compound	symmetry	method	calculated difference between the direct and fundamental G0W0 band gaps without excitonic effects [eV]
Hf3SiO8	I-42m	G0W0 from r2SCAN	0.26
TiSn2O4 (titanium tin oxide)	P4_2/mbc	G0W0 from r2SCAN	0.04
Sc2Ge2O7	Fd-3m	G0W0 from r2SCAN	0.10
KGe3AsP2	Pmc2_1	G0W0 from r2SCAN	0.29
Sc2In4O9 (scandium indium oxide)	P-3c1	G0W0 from r2SCAN	0.13
zircon-type YAsO4	I41/amd	G0W0 from r2SCAN	0.00
Zr2La2O7 pyrochlore	-	G0W0 from r2SCAN	0.03
B4C	Cm	G0W0 from r2SCAN	0.35
CaGe4O9	C2	G0W0 from r2SCAN	0.00
InGa3N4 (indium gallium nitride)	Cm	G0W0 from r2SCAN	0.00
β-Zr2N2S	-	G0W0 from r2SCAN	1.10
TlHfF5 (thallium hafnium fluoride)	P2_1/c	G0W0 from r2SCAN	0.08